* tetragonal Zr3Si (space group P42/n, No. 86), (201) slab: PBEsol work function Φ 3.55 eV
* orthorhombic Ti3N2 (space group Immm, No. 71), (103) slab: r2SCAN+rVV10 work function Φ 3.31 eV
* AsTe2 (space group C2/m), (310) surface: r2SCAN+D4 work function Φ 4.95 eV
* orthorhombic Na2SnBi (space group Pbcm, No. 57), (100) slab: r2SCAN+rVV10 work function Φ 2.75 eV
* rhombohedral Sc8C5 (space group R-3m, No. 166), (0001) slab: r2SCAN+rVV10 work function Φ 4.22 eV
* hexagonal Zr2Fe3Al (space group P63/mmc, No. 194), (10-10) slab: r2SCAN+rVV10 work function Φ 3.87 eV
* tetragonal RbPd4S2 (space group P42/mnm, No. 136), (210) slab: r2SCAN work function Φ 3.79 eV
* TaCo2B2 (space group I4/mmm), (110) surface, no spin: r2SCAN work function Φ 4.33 eV
* tetragonal Sc2PdAl8 (space group P4/mmm, No. 123), (112) slab: LDA work function Φ 4.46 eV
* monoclinic Pd4B (space group C2/c, No. 15), (100) slab: r2SCAN work function Φ 4.88 eV
* Y4GeN3 (space group P63/mmc), (21-30) surface: r2SCAN work function Φ 2.27 eV
* rhombohedral La2MgAl3 (space group R-3m, No. 166), (12-32) slab: r2SCAN+rVV10 work function Φ 3.30 eV
* cubic TiTc2Sb (space group Fm-3m, No. 225), (311) slab: r2SCAN work function Φ 3.84 eV
* Pa (space group I4/mmm), (321) surface: r2SCAN work function Φ 3.34 eV
* HfTiInN (space group P-3m1), (10-11) surface: r2SCAN+rVV10 work function Φ 4.00 eV
* monoclinic Mo4N3 (space group C2/m, No. 12), (31-1) slab: r2SCAN work function Φ 3.56 eV
* tetragonal Sc2Zn2In (space group P4/mbm, No. 127), (310) slab: r2SCAN work function Φ 4.04 eV
* orthorhombic SrIr2B2 (space group Fddd, No. 70), (101) slab: r2SCAN work function Φ 3.97 eV
* YZr3N (space group Pm-3m), (111) surface: r2SCAN work function Φ 3.85 eV
* orthorhombic La3Zn11 (space group Immm, No. 71), (012) slab: r2SCAN+rVV10 work function Φ 3.62 eV
* orthorhombic CePd2Sn3 (space group Pbcm, No. 57), (201) slab: r2SCAN work function Φ 4.05 eV
* ErPtSi (space group Pnma), (301) surface: r2SCAN work function Φ 3.84 eV
* rhombohedral Ge3Te4 (space group R-3m, No. 166), (0001) slab: r2SCAN+D4 work function Φ 4.88 eV
* tetragonal LiRu2O6 (space group P42/mnm, No. 136), (213) slab: r2SCAN work function Φ 6.14 eV